Task: estimate the HSE06 hybrid DFT result for the (100) Cu₂MgSiSe₂S₂ surface (C2) (terminated by a half-occupied layer of Cu, with SeS beneath, from the bulk band edges).
Answer: electron affinity 3.04 eV

Q: What does r²SCAN+U give for the (111) surface of Ni2TiO4 (Fd-3m) (ending in half a plane of Ni over 4 O, from the bulk band edges)?
A: The electron affinity is 1.56 eV.

Q: What does HSE06 hybrid DFT give for the (120) surface of Ba4SrF10 (I4/m) (ending in Ba4SrF10 over Ba4SrF10, from the bulk band edges)?
A: The electron affinity is -0.55 eV.

Task: estimate the r2SCAN meta-GGA result for the (001) surface of CaMnSi (P4/nmm) (ending in Ca over Si, from the bulk band edges).
Answer: electron affinity 2.16 eV